Simulation summary

Within r2SCAN+U, NbVCl4F2 (space group C2/m) is found to have a crystal density of 3.06 g/cc. Zn3FeSe4 (space group P-4m2) was studied in r²SCAN, where its magnetization M equals 0.00 μ_B/atom. K2Te3 (space group Pnma) was studied in r2SCAN+rVV10, where its bulk elastic modulus equals 18 GPa. Within GGA-PBE, CsFeSe2 (space group Immm) is found to have a cell volume per atom of 33.4 Å³/atom. Na3Ni11Co3O28 (space group P1) was studied in r2SCAN+rVV10, where its G-modulus equals 49 GPa and its Young's modulus (Y) equals 125 GPa. Cs4HgBi2 (space group P-3m1) was studied in r2SCAN+rVV10, where its cell volume per atom equals 48.7 Å³/atom. CsFeVO4 (space group I-4) was studied in r²SCAN, where its crystal density equals 3.54 g/cc, its E_hull (compound itself excluded from the hull) equals 32 meV/atom, its cohesive energy of the solid equals 5.27 eV atom⁻¹ and its N(E_F) equals 0.45 per eV per atom. Na2SrSe2 (space group P-3m1) was studied in G0W0 with the Wannier-Mott model (from r2SCAN), where its lowest direct exciton energy (G0W0+BSE) equals 4.14 eV.